Simulation summary

formula; space group; system; theory; remark; result
amorphous 1:4:1 indium-gallium-zinc oxide; -; O atom (bonded to 2 Ga and 1 Zn at 1.86 to 1.97 Å), defect-free, quenched sample 7; HSE06 on r2SCAN geometries; "such values missed their lab check; a learned potential made the glass"; ¹⁷O quadrupole coupling C_Q (eQV_zz/h) 4.16 MHz
monoclinic hafnium oxide; P21/c; selenium substitutional on oxygen, charge +1, spin 1/2, on the O site with 3 Hf at a mean 2.08 Å, about C1 symmetry, nucleus: O with 4 Hf at 2.17 to 2.27 Å, 2.81 Å from the atom with the most spin; DD-PBE0 on HSE06 geometries; this charge is never the stable one; "isotropic ¹⁷O hyperfine constant A_iso -26.0 MHz; axial component of the ¹⁷O hyperfine tensor, (A∥ − A_iso)/2 -9.55 MHz; ¹⁷O quadrupole coupling constant -0.61 MHz; Voronoi atomic spin population ρ 0.065 electrons"
polar Pca2₁ ZrO2 with cation-site fractions of 6.25% Ca and 12.5% Ta; -; stress-free, one quasi-random Zr26Ta4Ca2O64 cell; r2SCAN; not checked against measurements; "Hill average of the bulk modulus, KH 191 GPa; GH 96 GPa"
Cl substituting for Si at the metastable form of the coincidence interface of C54 TiSi2(001) with N-terminated TiN(111); -; one solute atom per 1.38 nm², matched at 7:19 surface cells, rotated by 4.2°, TiN strained by -3.1% and -3.6%, with a the shortest axis and c the longest; RPBE; "not checked against measurements; an idealized interface, with no sites tried inside the TiN; the clean interface may be only metastable"; segregation energy at the most stable site, relative to a substitutional site in bulk TiSi2 (negative = favorable segregation) -1.41 eV
Si0.5Ge0.5(100) surface with every dimer capped by OH at Si and H at Ge, on alternating sides of the row; -; reaction O-H* + AlMe3 → O-AlMe2* + CH4 (first ligand exchange), 1.22 nm² cell; transition-state theory on r2SCAN+rVV10; "this method missed its lab check on barriers; one random arrangement of the alloy"; "log10 of the surface reaction rate constant in s⁻¹, starting from the adsorbed state, at 100 °C 6.9; log10 of the surface reaction rate constant in s⁻¹, starting from the adsorbed state, at 200 °C 8.3; log10 of the surface reaction rate constant in s⁻¹, starting from the adsorbed state, at 300 °C 9.1; log10 of the surface reaction rate constant in s⁻¹, starting from the adsorbed state, at 400 °C 9.8"
RuOF4 + GeH4 → RuH(O)F3 + GeH3F (gas-phase ligand exchange); -; -; ωB97X-D3(BJ); -; "r_Ge–F (new bond in product 2) 1.75 Å; MBO(Ge–F) for the new bond in the second product 0.92; Hirshfeld atomic charge of Ge in the second reaction product 0.41 e"
pristine Cu(111); -; "C atom (bonded to 3 H and O; C-O 1.42 Å; one of 2 alike) of intact adsorbed Al(OMe)3, coverage 1.14 per nm²"; PBEsol ΔSCF on r2SCAN+rVV10 geometries; not checked against measurements; core-level C 1s binding-energy shift (relative to C bonded to 3 H and O in gaseous Al(OMe)3, after adding the adsorbate-free surface's work function) -1.59 eV
O interstitial in amorphous In-Zn-O (In:Zn = 1:3); -; mean over 4 sites with 4 Zn around the defect's anion; HSE06; "a learned potential made the glass; not checked against measurements; it may sooner change its charge at some sites; a lower hop is often missed"; lowest single-hop barrier (charge -2, the spare oxide ion moves on) 0.62 eV
gaseous Ti(OMe)4(OMe2); -; name: (dimethyl ether)tetramethoxotitanium; G0W0@ωB97X-D3(BJ)//ωB97X-D3(BJ); not checked against measurements; "EB of occupied level 13 (numbered from the HOMO, degenerate levels grouped) 15.3 eV; EB of occupied level 14 (numbered from the HOMO, degenerate levels grouped) 15.3 eV; EB of occupied level 15 (numbered from the HOMO, degenerate levels grouped) 16.5 eV; EB of occupied level 16 (numbered from the HOMO, degenerate levels grouped) 16.7 eV; EB of occupied level 17 (numbered from the HOMO, degenerate levels grouped) 21.4 eV; EB of occupied level 18 (numbered from the HOMO, degenerate levels grouped) 21.4 eV"
rutile-structured TiO2 with Pb-for-Ti and F-for-O substitutions (1 and 2, respectively, per 16-f.u. supercell); -; lowest arrangement found, stress-free, space group C2, the ideal rutile cell's axes a ≤ b; r2SCAN+rVV10; "not checked against measurements; the rutile cell can't hold a distortion that may lower it"; "lattice parameter a 4.645 Å; lattice parameter b 4.645 Å; lattice constant c 3.011 Å; volume per formula unit 32.47 Å^3; maximum deviation of the cell angles from 90° 1.7 deg"
wurtzite aluminum nitride; -; gallium-lithium pair (Ga_Al–Li_Al), charge +1, spin 3/2, about Cs symmetry, nucleus: N with 3 Al at 1.89 to 1.92 Å and 1 Li at 2.09 Å, with the most spin, mean of 2 alike; PBEsol on HSE06 geometries; -; "a_iso(¹⁴N) 3.97 MHz; nitrogen-14 anisotropic hyperfine parameter (A∥ − a)/2 8.01 MHz; CQ(¹⁴N) 3.66 MHz; Voronoi atomic spin population ρ 0.552 electrons"
pristine Ni(111); -; "surface Ni atom (bonded to 9 Ni, and to C of the adsorbate; 0.1 Å above the adsorbate-free surface's top heavy atom; one of 6 alike) beside reacted Mo(CO)6 (split into C5MoO5 (on Ni) and CO (on Ni)), coverage 1.20 per nm²"; r2SCAN ΔSCF on r2SCAN+rVV10 geometries; "its lab check passed, but had no case like this; other products may be lower; about the mean of a spin-split line"; "ΔBE(Ni 2p3/2) vs. the substrate peak 0.07 eV; Ni 2p3/2 initial-state shift vs. the substrate line -0.41 eV; final-state component of the Ni 2p3/2 CLS (referenced to the substrate line) 0.48 eV"
a-InZnO (In:Zn = 2:1); -; "O atom (of a hydroxyl; neighbours Zn at 2.12 Å (which has 4 O), In at 2.13 Å (5 O), In at 2.25 Å (6 O); H at 1.023 Å; 1.02 Å from the defect) at interstitial H (charge +1; as a hydroxyl; nearest metals In at 2.6 Å, In at 2.7 Å, In at 2.7 Å, Zn at 2.8 Å and In at 2.9 Å)"; LAK with a full core hole on r2SCAN geometries; "such values missed their lab check; a learned potential made the glass; includes a lasting rearrangement of the glass"; "O K-edge absorption onset shift relative to the same atom without the defect 1.51 eV; E_centroid(with defect) − E_centroid(without defect) for the same atom's O K-edge absorption 1.17 eV"
HfZrO4; Pc; Si on Hf's site, net spin 1 μB at charge +1 and 0 μB at charge 0; DD-r2SCAN; "it has rearranged away from the named sites; such values missed their lab check"; vertical PL energy, conduction band electron captured by the defect at q = +1 3.28 eV
clean GaAs(111)B(2×2) slab; -; reaction H2S(g) → SH* + H* (dissociative adsorption) at two atoms of one trimer (bare As and bare As), 1.66 nm² cell; HSE06-D3(BJ)//r2SCAN+rVV10; r2SCAN+rVV10 missed its lab check on barriers; "activation barrier relative to the adsorbed state 1.83 eV; ΔETS with reactants at infinite separation as reference 1.50 eV; max(Ej − Ei) over all states i and later states j of the reaction path 1.83 eV"
an O vacancy near the interface of HfSiO4 on Si(001); -; 2.7 Å into the amorphous HfSiO4 from interface 1, the upper (001) face of Si against HfSiO4, total charge 0, reaction: the O vacancy + H2 → 2 H on its cations; r2SCAN+rVV10 + transition-state theory with a kT/h prefactor; "one path at one site in one model; the end differs between HSE06 and r2SCAN; not checked against measurements"; "log10 of the ZPE-corrected reverse rate constant in s⁻¹ at 125 °C 0.4; log10 of the ZPE-corrected reverse rate constant in s⁻¹ at 400 °C 5.7"
clean rutile TiO2(110) slab; -; ordered monolayer of the thiol C6HF5S (R-SH → RS* + H*, R = pentafluorophenyl, H* on a surface anion), 3.49 molecules per nm², 2 per cell; rev-vdW-DF2; "sensitive to the slab's thickness; not every molecule is bonded to the surface; protons moved, so the layer isn't quite the equation's product"; "mean number of surface anchoring bonds 1 per molecule; F–Ti adsorption bond length (F of the molecule, Ti of the surface) 2.36 Å; S–Ti adsorption bond length (S of the molecule, Ti of the surface) 2.42 Å"
the aqueous cleavage of the Si-C bond of SiF3-C≡CH (a cluster model of a low-k film, as made or after a plasma) by acid hydrolysis with H3O⁺; -; 3 further explicit waters, etchant at 1 mol/L, an alternative to the lowest path found, associative path; PBE0-D3(BJ)/SMD//B3LYP-D4; "this method missed its lab check; probably too high, as the hydronium must stay beside the bond"; Gibbs energy of activation at 25 °C taken as the largest increase from the reactants or any preceding minimum 128.2 kJ mol⁻¹
silver (111) surface, bare before adsorption, with 10.4 × 10¹⁴ Br atoms/cm² adsorbed; -; 0.86 nm² cell; r2SCAN+rVV10; "a rebuilt layer, which a real surface needn't reach; from a provisional projection"; "mean bromine–silver ICOHP for added bromine that is 4-fold coordinated by silver and sits over 0.6 Å below at least one of those atoms -0.84 eV; avg. Br-Ag ICOBI bond order (added Br bonded to 4 Ag, ≥1 of them over 0.6 Å above it) 0.15"
the product complex of the gas-phase protolysis W((CH3)3CN)2(N(CH3)2)2 + CH3OH → W((CH3)3CN)2(N(CH3)2)(CH3O) + HN(CH3)2; -; singlet; r2SCAN-D4//ωB97X-D3(BJ); not checked against measurements; ΔH_298 with respect to the isolated reactants -73.6 kJ mol⁻¹
W(110) surface with a 1/2 ML (2×1) oxygen overlayer in threefold sites; -; "C atom (in C2H5S; bonded to 2 H, C and S) of reacted EtSH (split into C2H5S (on W) and H (on W)), coverage 0.88 per nm²"; PBEsol ΔSCF on r2SCAN+rVV10 geometries; "its lab check passed, but had no case like this; other products may be lower"; C 1s BE (vs. EF, one-point calibration to experiment) 284.75 eV
substitutional Mg atom in the topmost atomic layer of the stepped Ru(10-15) surface; -; -; RPBE on rescaled rev-vdW-DF2 geometries; the same calculation in rev-vdW-DF2 missed its lab check on pure metals; "ΔE_sub (Mg from Mg(s), Ru to Ru(s)) -1.19 eV; seg. energy (ref. like site at depth 3.9 Å, negative favors this site) -1.63 eV"
non-crystalline Nb2O5; -; reaction Nb-O + NH3 → Nb-NH2 + H-O of one molecule with one Nb-O bond, at one 1.86 Å bond picked for a low product, with the attacked Nb bonded to 5 O, and the leaving O to 2 Nb at an angle of 110° to the bond; transition-state theory on r2SCAN+rVV10; "not checked against measurements; a learned potential made the glass; other bonds change too; may be several orders of magnitude too high; the search is unsure in glasses with a metal; the attacked bond doesn't fully break; no tunnelling or back reaction"; log10 of the rate constant in s⁻¹ from the pre-reaction complex at 25 °C -4.1
a bilayer of PtSSe (Se-Pt-S from the bottom) on PtSe2 sliding from AbC AcB to AbC BaC stacking; -; sites lettered from the bottom, anions in capitals, strained to a common lattice; LDA; not checked against measurements; max. interlayer shear stress τ_max leaving AbC BaC stacking order 752 MPa
interlayer sliding transition AbC AbC → AbC BcA in parallel bilayer MgBr2; -; sites lettered from the bottom, anions in capitals; LDA; not checked against measurements; "in-plane lattice parameter a constrained to the monolayer value 3.756 Å; energy barrier for sliding out of AbC AbC stacking 11.08 meV per unit cell; sliding barrier per area out of AbC AbC stacking 0.907 meV/Å²; sliding barrier relative to AbC BcA stacking 9.31 meV per unit cell; peak shear stress τ_max, sliding from the AbC AbC stacking 210 MPa"
polar orthorhombic (Pca21) Hf0.5Zr0.5O2; -; (101) film at +2% biaxial strain, one quasi-random Hf16Zr16O64 cell, uniform polarization reversal with the polar and spacer layers swapping roles; PBEsol; "not checked against measurements; another path to the same state is lower"; switching barrier Eb 80.8 meV per formula unit
the reaction Sc(N(CH3)2)3* → Sc(N(CH3)2)2* + N(CH3)2* on Al/Sc-terminated Al3Sc(111) precovered with 6.9 CH3 per nm²; -; 2.03 nm² cell; harmonic transition-state theory on optB88-vdW//rev-vdW-DF2; "the same calculation in rev-vdW-DF2 missed its lab check on clean surfaces' barriers; getting through the layer probably has a higher barrier; may be too fast, as any rise to the separated fragments isn't counted"; "log10(k1/s⁻¹), forward step, T = 200 °C -0.1; log10(k1/s⁻¹), forward step, T = 300 °C 1.7; log10(k1/s⁻¹), forward step, T = 400 °C 2.9; log10 of the unblocked reaction probability per gas-surface encounter at 300 °C (no blocking by the layer) -3.4"
non-crystalline Y2Si2O7; -; reaction Y-O + NH3 → Y-NH2 + H-O of one molecule with one Y-O bond, mean over 3 typical bonds; rev-vdW-DF2 on r2SCAN+rVV10 geometries; "the same calculation in r2SCAN+rVV10 missed its lab check on reaction energies; a learned potential made the glass; the search is unsure in glasses with a metal; at some sites the attacked bond doesn't fully break"; energy of reaction from the separated gas molecule and glass, negative when energetically favored 1.69 eV
B in-diffusion at the N-terminated ε-TaN(10-11) surface; -; 1.2 B atoms/nm², from its most stable site up to 2.15 Å deep to that 2.15 to 4.3 Å deep; BEEF-vdW on rescaled rev-vdW-DF2 geometries; "not checked against measurements; metastable, as a structure with a displaced host atom lies over 1 eV lower; the saddle leads to a state with a displaced host atom; not the effective barrier, as the route passes a lower minimum that would trap the atom"; saddle-point energy relative to the initial site, ZPE not included 2.86 eV
Ru(CH3CH(CH2)CH3)Cl(CO)3(ads) → Ru(CH3C(CH2)CH3)Cl(CO)3(ads) + H(ads) on RuAl(110) (Al/Ru-terminated); -; -; harmonic transition-state theory on optB88-vdW//rev-vdW-DF2; "the same calculation in rev-vdW-DF2 missed its lab check on barriers; a ligand is bound by another atom than usual"; "log10(k1/s⁻¹), forward step, T = 200 °C 1.3; log10(k1/s⁻¹), forward step, T = 300 °C 3.3; log10(k1/s⁻¹), forward step, T = 400 °C 4.7; log10 of the reverse reaction rate per site in s⁻¹ at unit coverages and 300 °C -2.2"
TiBr4 + CH3CH2OH → Ti(CH3CH2O)Br3 + HBr (gas-phase protonolysis); -; -; transition-state theory with Eckart tunneling on ωB97M-V//ωB97X-D3(BJ); this method missed its lab check on rates; "base-10 logarithm of the limiting high-pressure rate constant k∞ in cm³ molecule⁻¹ s⁻¹ at 100 °C -16.6; base-10 logarithm of the limiting high-pressure rate constant k∞ in cm³ molecule⁻¹ s⁻¹ at 200 °C -16.1; base-10 logarithm of the limiting high-pressure rate constant k∞ in cm³ molecule⁻¹ s⁻¹ at 300 °C -15.7; base-10 logarithm of the limiting high-pressure rate constant k∞ in cm³ molecule⁻¹ s⁻¹ at 400 °C -15.5"
ZrSi2; Cmcm; free-standing 1.32 nm diameter [100] nanowire, 30 atoms per repeat, as Zr10Si20; r2SCAN; partly reconstructed from the ideal cut; "mean change in bond length after relaxation, relative to the as-cut structure -0.8 %; maximum wire width measured from nucleus to nucleus 11.8 Å"